Calculated properties

crystal  space group  case  functional  remark  result
diamond-cubic germanium  -  sulfur-vacancy complex (V$_{\mathrm{Ge}}$–S$_{\mathrm{Ge}}$), net spin 0 μB at charge 0 and 1 μB at charge -1  HISS + one-dimensional multiphonon theory with HSE06 coupling  the spin is unsure; from an extrapolated curve; other routes probably dominate; such values missed their lab check badly, and real capture can be far faster  direct NMP electron capture cross section, 300 K, charge state 0 1.1e-22 cm²
methylated silica glass (SiCOH) with three Si atoms per methyl group (simulation cell Si$_{30}$C$_{10}$O$_{55}$H$_{30}$)  -  reaction Si-CH3 + H2S → Si-SH + CH4 of one molecule with one Si-CH3 bond, at one 1.83 Å bond picked as typical, with the attacked Si bonded to 3 O and 1 C, and the leaving C to 3 H and 1 Si at angles of 110°, 111° and 112° to the bond  rev-vdW-DF2 on r²SCAN+rVV10 geometries  the same calculation in r2SCAN+rVV10 missed its lab check on reaction energies; the glass is a bond-switching model  ΔE$_{rxn}$ (vs. free molecule + empty glass, by-product removed to the gas phase, negative = favourable) -0.58 eV
RuSi (ruthenium monosilicide)  No. 221  under a constant hydrostatic pressure of 8 GPa, in shear on (110) along [001], other stresses relaxed, stress and strain counted from the hydrostatic state  r2SCAN  -  τ$_{true}$(γ = 1.4%) 1.29 GPa; τ$_{true}$(γ = 3.5%) 3.45 GPa; τ$_{true}$(γ = 7%) 7.45 GPa; τ$_{true}$(γ = 10.5%) 11.4 GPa
freestanding HfO$_2$ membrane with (001) faces and 6 cation layers, derived from the polar oIII polymorph (Pca2_1)  -  polar axis c, with 2 HCl taken up on each face per 26 Å² cell, faces named by its polarization as cut  r²SCAN+rVV10  not checked against measurements; the film left that phase as it relaxed, and what it became depends on the search  surface excess stress per side of the slab, parallel to the 5.01 Å cell axis (negative if compressive) -2.57 N/m; excess stress per surface transverse to the 5.01 Å cell edge (positive values tensile) -2.29 N/m
a shorted capacitor of wurtzite Al0.86B0.14N (0001) between W(111) electrodes  -  8 cation planes thick, ordered alloy with zigzag chains of the rarer cation, bcc W strained to fit the film, abrupt single-domain model  TASK on r²SCAN+rVV10 geometries  the same calculation in r2SCAN+rVV10 missed its lab check; includes any change in the interface's bonding  Φ$_n$(P away from electrode) − Φ$_n$(P toward electrode) 0.83 eV
ZrO$_2$ (polar orthorhombic, No. 29) doped with Sr and Ta on 6.25% and 12.5% of the cation sites respectively  -  stress-free, one quasi-random Zr26Ta4Sr2O64 cell, lowest unconstrained path found for polarization reversal in 32 formula units  r²SCAN+rVV10  not checked against measurements; its saddle is one of uniform reversal  ferroelectric switching energy barrier 15.9 meV per formula unit
cluster of 4 Re atoms on α-cristobalite SiO$_2$(101) terminated by 2.4 OSi(CH3)3 and 2.4 OH groups per square nanometer  -  lowest heaped or upright form  r²SCAN+rVV10  may include a change of the surface itself; an atom lies within the surface  shortest Re-Re bond length in the cluster 2.25 angstrom; nearest-neighbour distance to surface H 2.03 angstrom; net Bader charge of the cluster 0.22 e; m$_s$ of the cluster (Hirshfeld, net) 1.8 μB; cluster–substrate binding energy excluding the relaxation of the detached cluster (positive = bound) 2.50 eV
N absorbed interstitially just beneath the RuAl(110) surface with Al/Ru termination  -  the most weakly bound atom of an adsorbed layer of 5.3 N atoms/nm² (4 per cell), with the others left on the surface, most stable site 2.15 to 4.3 Å deep  rev-vdW-DF2  -  largest N-induced displacement of a host atom (all N atoms in the cell combined) 0.34 angstrom; host-lattice strain energy per cell due to all N atoms 1.61 eV
beta-gallium oxide  -  substitutional iron impurity at the gallium site complexed with a substitutional calcium impurity at the gallium site (Fe$_{\mathrm{Ga}}$–Ca$_{\mathrm{Ga}}$), in its lowest form at each charge  HSE06  the supercell may bias an open shell's anisotropy; not checked against measurements  CTL (0/-1) referenced to the valence band edge, cell volume changed hydrostatically by -1.5% 1.344 eV; CTL (0/-1) referenced to the valence band edge, cell volume changed hydrostatically by +1.5% 1.228 eV; (0/-1) charge transition level above the VBM at -2% biaxial strain in the (001) plane 1.353 eV; (0/-1) charge transition level above the VBM at +2% biaxial strain in the (001) plane 1.139 eV; (0/-1) charge transition level above the VBM at -1% strain under uniaxial stress along [100] 1.264 eV; (0/-1) charge transition level above the VBM at +1% strain under uniaxial stress along [100] 1.305 eV
Rh (rhodium)  No. 225  randomly placed Ge atoms on Rh sites, 2.9 per 100 lattice sites, atoms at rest, averaged over directions  LDA + Kubo-Greenwood on PBEsol geometries  -  ρ$_{res}$ 10.3 uOhm cm; concentration-normalised residual resistivity of the defects 3.6 μΩ cm per % of sites
CH$_2$CH$_2$OH adsorbed on the (0001) surface of ruthenium precovered with 1.3 hfac per nm²  -  1.59 nm² cell, hfac: hexafluoroacetylacetonate  r²SCAN+rVV10//rev-vdW-DF2  the same calculation in rev-vdW-DF2 missed its lab check on clean surfaces; the clean surface's cell may differ in width  change in adsorption energy relative to the clean surface (positive = weaker binding) -0.36 eV
one Al adatom on unsupported puckered single-layer SnS  -  -  HSE06  such sites, shapes and spins missed their lab check  total magnetic moment (spin only) in charge state -1 0.0 μB; shortest Al–S bond length, charge state -1 2.32 angstrom; Δz of Al above the outermost atomic plane (q = -1) 0.22 angstrom; atomic charge of Al by Bader partitioning, total charge -1 1.27 e; total magnetic moment (spin only) in charge state -2 1 μB; shortest Al–S bond length, charge state -2 2.35 angstrom
an α-In2Se3-type monolayer of Ga2Se2Te (Se-Ga-Se-Ga-Te from the bottom)  -  the polar form is the one with its fourfold metal below, in a form with sixfold metals and the middle anion centred (AbCaB), on its own relaxed lattice  PBEsol  not checked against measurements; rough, as the gap is nearly or fully closed; the gap closes away from the polar form, so it's sensitive to the k-mesh  ΔE relative to the polar phase 226.59 meV per 5-atom cell
gas-phase reaction MoO2(acac)2 + C6H5OH → MoO(OC6H5)(acac)2(OH)  -  second reactant: a molecular model of a phenolic hydroxyl; surface modeled: an oxidised carbon mask, or a resist; acac: acetylacetonate  PBE0-D3(BJ)//ωB97X-D3(BJ) (ωB97X-V for some structures)  not checked against measurements  molar reaction enthalpy Δ$_r$H at T = 298 K 17.7 kJ mol⁻¹
silicon-I  -  substitutional platinum impurity complexed with a substitutional gallium impurity (Pt$_{\mathrm{Si}}$–Ga$_{\mathrm{Si}}$), charge 0, spin 1/2, about Cs symmetry, nucleus: Si with 4 Si at 2.35 to 2.36 Å, 5.88 Å from the atom with the most spin, mean of 2 alike  DD-PBE0 on HSE06 geometries  -  ∫(ρ↑ − ρ↓) dV over the atom's Voronoi cell 0.029 electrons
underdense amorphous InGaZnO$_4$ of density 5.24 g/cm³  -  O atom (bonded to 2 In and 1 Ga; to 2 In, 1 Ga and 1 Zn without the defect; 3.30 Å from the defect) at an O vacancy with one H 3.9 Å away (charge -1; as H on metal; the missing O was bonded to 2 In and 1 Ga; the metals nearest to the vacant site are In at 1.6 Å, In at 2.0 Å, In at 2.9 Å, In at 3.5 Å and Ga at 3.5 Å)  HSE06 on r²SCAN geometries  such values missed their lab check; a learned potential made the glass; metals trap two of the electrons, and in HSE06 such forms are almost never as stable as charge +1  ¹⁷O QCC (C_Q) 3.02 MHz